LDA gives Ba₂RuFeO₆ [Fm3̄m] a mean density of states in a window of roughly ±0.2 eV centred on E_F of 0.865 states/eV per atom, a DOS spin polarization near E_F of 45.12 % and a max. atomic spin moment m_s of 3.500 Bohr magnetons.